DFT results

| crystal | system | theory | remark | result |
|---|---|---|---|---|
| InGaZnO4 in a low-density amorphous state at 5.24 g/cm³ | Zn atom (bonded to 4 O at 1.93 to 2.07 Å), pristine structure from quench run 3 | HSE06 on r2SCAN geometries | such values missed their lab check; a learned potential made the glass | C_Q (e²qQ/h) of ⁶⁷Zn 20.0 MHz |
| amorphous multicomponent oxide with In, Ga and Zn cations in a mole ratio of 2:1:1 | Zn atom (bonded to 3 O; to 4 O without the defect; 1.71 Å from the defect) at an O vacancy (charge 0; the missing O was bonded to 3 In and 1 Zn; nearest metals Zn at 1.7 Å, In at 1.8 Å, In at 2.2 Å, In at 2.6 Å and Zn at 3.5 Å) | r2SCAN | such values missed their lab check; a learned potential made the glass; the sign means little, as η is near 1 | C_Q (e²qQ/h) of ⁶⁷Zn 15.8 MHz; quadrupolar asymmetry parameter ηQ 1 |
| amorphous In-Zn-O with In:Zn = 1:1 | Zn atom (bonded to 5 O at 2.02 to 2.10 Å), pristine structure from quench run 1 | HSE06 on r2SCAN geometries | such values missed their lab check; a learned potential made the glass | C_Q (e²qQ/h) of ⁶⁷Zn 12.9 MHz |
| amorphous Ga-Zn oxide (Ga:Zn = 1:5) | Zn atom (bonded to 4 O; 3.78 Å from the defect) at interstitial H (charge -1; as a hydroxyl; nearest metals Zn at 2.5 Å, Zn at 2.6 Å, Zn at 2.7 Å, Zn at 3.0 Å and Zn at 3.0 Å) | HSE06 on r2SCAN geometries | such values missed their lab check; a learned potential made the glass; it may ionize in a larger cell; metals trap two of the electrons, and in HSE06 such forms are almost never as stable as charge +1 | C_Q (e²qQ/h) of ⁶⁷Zn -19.3 MHz |
| amorphous multicomponent oxide with In, Ga and Zn cations in a mole ratio of 1:3:6 | Zn atom (bonded to 4 O; 2.23 Å from the defect) at an O vacancy (charge +2; the missing O was bonded to 2 In, 1 Ga and 1 Zn; nearest metals In at 2.0 Å, Zn at 2.2 Å, Ga at 2.3 Å, In at 2.7 Å and Zn at 3.3 Å) | r2SCAN | such values missed their lab check; a learned potential made the glass; includes a lasting rearrangement of the glass | C_Q (e²qQ/h) of ⁶⁷Zn 23.6 MHz; quadrupolar asymmetry parameter ηQ 0.55 |
| amorphous multicomponent oxide with In, Ga and Zn cations in a mole ratio of 1:1:4 | Zn atom (bonded to 4 O; 3.43 Å from the defect) at an O vacancy (charge +2; the missing O was bonded to 2 In and 2 Zn; nearest metals Zn at 2.4 Å, In at 2.4 Å, In at 2.4 Å, Zn at 2.9 Å and Zn at 3.4 Å) | LAK on r2SCAN geometries | such values missed their lab check; a learned potential made the glass | C_Q (e²qQ/h) of ⁶⁷Zn 6.9 MHz |
| amorphous In-Zn-O with In:Zn = 1:3 | Zn atom (bonded to 4 O; 3.32 Å from the defect) at an O vacancy (charge +2; the missing O was bonded to 1 In and 4 Zn; nearest metals Zn at 2.0 Å, Zn at 2.0 Å, In at 2.3 Å, Zn at 2.8 Å and Zn at 2.9 Å) | r2SCAN | such values missed their lab check; a learned potential made the glass | C_Q (e²qQ/h) of ⁶⁷Zn -14.8 MHz; quadrupolar asymmetry parameter ηQ 0.87 |
| amorphous multicomponent oxide with In, Ga and Zn cations in a mole ratio of 3:1:2 | Zn atom (bonded to 4 O; 2.83 Å from the defect) at interstitial H (charge +1; as a hydroxyl; nearest metals Zn at 2.2 Å, Ga at 2.5 Å, Ga at 2.8 Å, Zn at 2.8 Å and In at 3.0 Å) | r2SCAN | such values missed their lab check; a learned potential made the glass | C_Q (e²qQ/h) of ⁶⁷Zn 16.0 MHz; quadrupolar asymmetry parameter ηQ 0.70 |
| amorphous multicomponent oxide with In, Ga and Zn cations in a mole ratio of 4:2:3 | Zn atom (bonded to 4 O at 1.95 to 2.08 Å), pristine structure from quench run 2 | HSE06 on r2SCAN geometries | such values missed their lab check; a learned potential made the glass | C_Q (e²qQ/h) of ⁶⁷Zn -17.1 MHz |
| amorphous In-Zn oxide (In:Zn = 2:1) | Zn atom (bonded to 4 O; 3.79 Å from the defect) at an O vacancy (charge +2; the missing O was bonded to 4 In; nearest metals In at 2.0 Å, In at 2.1 Å, In at 2.3 Å, In at 2.6 Å and In at 3.4 Å) | r2SCAN | such values missed their lab check; a learned potential made the glass | C_Q (e²qQ/h) of ⁶⁷Zn 22.9 MHz; quadrupolar asymmetry parameter ηQ 0.41 |
| amorphous In-Zn-O with In:Zn = 1:5 | Zn atom (bonded to 4 O; 3.34 Å from the defect) at an O vacancy holding one H (charge +1; as H on metal; the missing O was bonded to 1 In and 3 Zn; nearest metals Zn at 1.9 Å, Zn at 2.0 Å, In at 2.4 Å, Zn at 2.8 Å and Zn at 3.1 Å) | r2SCAN | such values missed their lab check; a learned potential made the glass | C_Q (e²qQ/h) of ⁶⁷Zn 25.2 MHz; quadrupolar asymmetry parameter ηQ 0.79 |
| amorphous multicomponent oxide with In, Ga and Zn cations in a mole ratio of 2:2:1 | Zn atom (bonded to 5 O at 1.97 to 2.14 Å), pristine structure from quench run 1 | LAK on r2SCAN geometries | such values missed their lab check; a learned potential made the glass | C_Q (e²qQ/h) of ⁶⁷Zn 9.4 MHz |
| amorphous multicomponent oxide with In, Ga and Zn cations in a mole ratio of 2:1:2 | Zn atom (bonded to 4 O; 3.26 Å from the defect) at an O vacancy (charge +2; the missing O was bonded to 1 Ga and 3 Zn; nearest metals Ga at 2.1 Å, Zn at 2.2 Å, Zn at 2.3 Å, Zn at 2.7 Å and Zn at 3.2 Å) | LAK on r2SCAN geometries | such values missed their lab check; a learned potential made the glass; includes a lasting rearrangement of the glass | C_Q (e²qQ/h) of ⁶⁷Zn 24.1 MHz |
| amorphous multicomponent oxide with In, Ga and Zn cations in a mole ratio of 4:1:1 | Zn atom (bonded to 4 O; 3.31 Å from the defect) at interstitial H (charge -1; as H on metal; nearest metals In at 1.8 Å, In at 2.5 Å, In at 2.9 Å, Zn at 3.3 Å and Zn at 3.5 Å) | HSE06 on r2SCAN geometries | such values missed their lab check; a learned potential made the glass; usually not the lowest form at this charge; includes a lasting rearrangement of the glass | C_Q (e²qQ/h) of ⁶⁷Zn 33.0 MHz |
| amorphous Ga-Zn oxide (Ga:Zn = 1:2) | Zn atom (bonded to 5 O at 1.97 to 2.45 Å), defect-free, quenched sample 2 | HSE06 on r2SCAN geometries | such values missed their lab check; a learned potential made the glass | C_Q (e²qQ/h) of ⁶⁷Zn 28.5 MHz |
| amorphous multicomponent oxide with In, Ga and Zn cations in a mole ratio of 1:2:1 | Zn atom (bonded to 4 O; 3.86 Å from the defect) at an O vacancy holding one H (charge +1; as H on metal; the missing O was bonded to 1 In and 2 Ga; nearest metals Ga at 1.8 Å, In at 1.9 Å, Ga at 2.2 Å, Ga at 3.6 Å and Ga at 3.7 Å) | r2SCAN | such values missed their lab check; a learned potential made the glass; includes a lasting rearrangement of the glass | C_Q (e²qQ/h) of ⁶⁷Zn 36.9 MHz; quadrupolar asymmetry parameter ηQ 0.29 |
| amorphous In-Zn-O with In:Zn = 1:2 | Zn atom (bonded to 4 O at 1.95 to 2.03 Å), pristine structure from quench run 2 | LAK on r2SCAN geometries | such values missed their lab check; a learned potential made the glass | C_Q (e²qQ/h) of ⁶⁷Zn 18.3 MHz |